1. Cd2 Hg1 S1 Te2 (C2): r²SCAN hole conductivity effective mass (directional harmonic mean) 0.446 m₀, Hill-averaged shear modulus G<sub>H</sub> 17.78 GPa, E<sub>VRH</sub> 46.18 GPa, ν<sub>H</sub> 0.299, polycrystalline P-wave velocity 2.990 km s⁻¹
2. Ga1 S4 Sc1 Sr1 (P4/nbm): r2SCAN0 cell volume per atom 24.8 Å³ per atom
3. B2 Ir2 La1 N2 Y1 (P4mm): GGA-PBEsol (remark: without LO-TO splitting) maximum zone-center phonon frequency (no LO-TO splitting) 959 cm⁻¹
4. Ga1 Li1 Pd1 Ti1 (F-43m): SCAN hole conductivity effective mass (directional harmonic mean) 0.931 m₀
5. Mo2 S8 Ti1 W1 (P-6m2): vdW-DF2 cell volume per atom 20.3 Å³ per atom
6. TaAu3 (P-6m2): r²SCAN ab-plane ρ × λ 10.41 10⁻¹⁶ Ω m², c-axis resistivity scaling figure of merit (ρ<sub>0λ</sub>) 14.21 10⁻¹⁶ Ω m², relative total energy (P4/mmm phase taken as zero) 61.15 meV/atom
7. Hf6 S5 Se1 (P-62m): PET-MAD-S 1.6 (machine-learned potential) Hill-averaged shear modulus G<sub>H</sub> 104.2 GPa, E<sub>VRH</sub> 255.7 GPa, highest Γ-point phonon frequency of the simulation cell 355.5 cm⁻¹, formation energy referenced to the P63/mmc phases of HfSe and HfS 9.992 meV/atom, ν<sub>H</sub> 0.227, polycrystalline P-wave velocity 5.302 km s⁻¹
8. O4 Sn1 Zr1 (I4<sub>1</sub>/amd): HSE calculated density 5.797 g/cm3, mean nearest-neighbour (NN) spacing 1.957 Å, a-axis length 6.786 Å, length of lattice vector c 6.815 Å, mean distance between the zirconium site and the 8 closest atoms 2.244 Å